C14H20CuN4O12Zn (space group P-1), (100) surface, ending in O over H and HO | r2SCAN+rVV10 | atom-projected moment m of the Cu atoms closest to the surface: 0.64 μ_B